## PtSi thermal ALD (PtCl₂(CO)₂ → SiH₃CH₃ pulse sequence) on PtSi(011) (Si-terminated, b < a < c), doses: 10 Pa for 2 s then 100 Pa for 10 s, with 5 s purges
a mean-field microkinetic model on RPBE//rev-vdW-DF2 (worse than guessing on published processes) results
remark: this model missed its lab check; growth from the precursor alone may be false; the model has no sink for the precursor's carbon, so any that stays limits growth; some by-products' volatility is assumed; saturation is unsure, as dense layers rebuild the surface; no growth of PtSi; that may be false, as this functional puts deposition too far uphill
net per-cycle Pt growth at 200 °C: 0.00 atoms/nm²
net per-cycle Si growth at 200 °C: 0.00 atoms/nm²

## Pt thermal ALD process Pt(CH₂CHCH₂)₂/O₂/NH₃ on Pt(111), doses: 10 Pa for 2 s then 100 Pa for 10 s then 100 Pa for 10 s, with 5 s purges
a mean-field microkinetic model on r2SCAN+rVV10//rev-vdW-DF2 (worse than guessing on published processes) results
remark: this model missed its lab check; the precursor already loosens a ligand as it lands; the model has no sink for the precursor's carbon, so any that stays limits growth; unlimited, CVD-like growth from an endless supply of gas, with solid C favoured
net per-cycle Pt growth at 200 °C: 6100 atoms/nm²